| crystal | space group | case | functional | result |
|---|---|---|---|---|
| TiCeSi | P4/nmm | - | PBE | mass density 5.73 g/cc; signed distance to the hull of all other phases (positive above) 58 meV/atom; cohesion energy 5.29 eV per atom; D(EF) 1.66 per eV per atom |
| Al2ScYO6 | C2/c | no spin | PBE | formation energy from the elements -3.29 eV per atom |
| PbO | Pmn21 | - | rev-vdW-DF2 | net magnetic moment μ 0.00 μ_B/atom |
| rhombohedral YOCl | - | - | HSE06 | computed minimum direct band gap 6.30 eV |
| MgSiF6 | Fm-3m | - | HSE06 | cell volume per atom 12.3 Å^3/atom |
| CuLi2Si | F-43m | - | PBE | formation energy from the elements -0.29 eV per atom |
| RbSbO2 | C2/c | - | diffusion Monte Carlo on cohesion (with LDA's fixed nodes, against r2SCAN+rVV10) | DMC correction to the cohesive energy -0.09 eV per atom |
| Ti2B2C | R-3m | compare: mixture | LDA | computed Kohn–Sham gap in the local-density approximation (LDA) 0.00 eV |